Simulation summary

With PBEsol on HSE06 geometries, we obtain for the complex formed by substitutional Zn on the Al site and substitutional Ca on the Al site in wurtzite AlN in #186 (charge 0, spin 1, about C1 symmetry, nucleus: Al with 4 N at 1.86 to 1.88 Å, 5.32 Å from the atom with the most spin) (remark: the isotropic part lacks core polarization) an isotropic ²⁷Al hyperfine coupling a of -9.92 MHz and an axial ²⁷Al hyperfine coupling b (A∥ = a + 2b) of 0.37 MHz.